Calculated properties

r²SCAN gives a freestanding nanowire (growth direction [100], diameter 1.6 nm) of TiN [Fm-3m, cubic] (90 atoms per repeat, as Ti45N45, 300 K, current along the wire) (remark: not checked against measurements) a ballistic Landauer conductance of 26.8 G₀, a ballistic conductance per unit cross-sectional area of 1.03 ×10¹⁵ S/m², a ballistic conductance per unit area normalised by its bulk value of 0.915 and a bulk-normalized conductivity (CRTA, same τ as bulk) of 0.656. PBEsol on r2SCAN geometries gives Fe in solid solution in HfB2 [P6/mmm, hexagonal] (rich limits set by the pure elements or spontaneous vacancies, ignoring other compounds) (remark: the same calculation in r2SCAN missed its lab check; may not be converged with the cell's size; this route is in doubt) an equilibrium activation energy for diffusion by the Hf vacancy mechanism, relative to its most stable site (Hf-rich limit) of 11.92 eV and a Q (V_Hf mechanism, equilibrium, B-rich, from the most stable site) of 7.02 eV. binary-encounter-Bethe (BEB) theory on Hartree-Fock orbitals with an ωB97M-V threshold gives gaseous BaMe (name: methylbarium) (remark: this method missed its lab check; too low, as an outer core shell is left out) a maximum total electron-impact ionization cross section of 11.0 Å². r2SCAN+rVV10 gives the etch step Br2(g) → Br (on a further Ge and a further Ge) + Br (on a further H), with the surface's Ge-Ge and Ge-H parted, which frees HBr (the first reaction of Br2 near the Ge-Ge back bond of (*Ge)GeBr3; once the site has reacted with 2 HBr) on Ge(111) whose top-layer Ge atoms each carry one H (1.25 nm² cell) a zero-point energy correction to the pre-reaction adsorption energy of 0.01 eV and a zero-point energy correction to the reaction energy, from separated reactants to product of 0.02 eV.